Computed values

When YLa3S8 in P1, triclinic is calculated with r2SCAN meta-GGA, the K_0 is 67 GPa. We ran HSE06 hybrid DFT on yuanjiangite (SnAu) (ε = +3% along [1-100], all other strain components zero) and found that its minimum optical phonon frequency ω_min at the Γ point (imaginary modes negative) is 45.62 cm-1. We ran r2SCAN meta-GGA on La3Ca3As2PS3 in Cm, monoclinic and found that its volume per atom is 26.6 Å³/atom. We ran PET-MAD-S 1.6 (machine-learned potential) on In5P3AsSb in Cm, monoclinic ((001)-plane biaxial strain: +2.25%, cell clamped out of plane) (remark: without LO-TO splitting) and found that its top zone-centre optical mode is 305 cm-1. When In2NiCo in P4/mmm, tetragonal is calculated with r2SCAN+rVV10, the E_f is -0.01 eV atom⁻¹. We ran vdW-DF on Zn5SnSi in P4/mmm and found that its density of electronic states g(E) within roughly 0.2 eV on either side of the Fermi level is 0.340 states/eV per atom. When Ga2SrO4 in C2, monoclinic is calculated with MACE-MPA-0 (machine-learned potential), the E_f is -2.38 eV atom⁻¹. We ran r2SCAN meta-GGA on SnGe4Pb in Imm2 (at 3 GPa) and found that its volume per atom is 26.3 Å³/atom. When Pt2HfS4Se2 in P-3m1, trigonal is calculated with BEEF-vdW (remark: doubtful: it relaxed to a cell whose proportions differ from the given one's by over 8%), the K_0 is 26 GPa. When chalcopyrite AlGaP2 is calculated with r2SCAN meta-GGA, the a is 5.466 angstrom, the lattice parameter c is 10.94 angstrom, the mass density is 3.226 g/cc and the average distance from each atom to its closest neighbor is 2.366 angstrom. When MgLi2Br4 in Cmmm, orthorhombic is calculated with vdW-DF3-opt1, the volume per atom is 22.7 Å³/atom. We ran DD-r2SCANH on LiScSSe in R3m, rhombohedral and found that its calculated energy band gap is 2.78 eV. We ran GGA-PBEsol on Ni2HfSi2 in I4/mmm, tetragonal (pressurized to 15 GPa) and found that its volume per atom is 12.4 Å³/atom. When Pt3PdS4 in Fmmm, orthorhombic is calculated with WC (remark: doubtful: it includes the strain energy of another functional's geometry), the E_mix (ref. PtS and PdS, both P42/mmc) is -0.472 meV/atom. When Ga2In3AsSb4 in R3m, rhombohedral (ε = -2.25% along [0001], all other strain components zero) is calculated with r2SCAN meta-GGA, the energy difference ΔE with respect to the unstrained lattice is 5.011 meV/atom and the tension-positive uniaxial stress is -2.308 GPa. When Sr2BrCl3 in P-4m2, tetragonal is calculated with r2SCAN meta-GGA, the m_e* is 0.38 m0.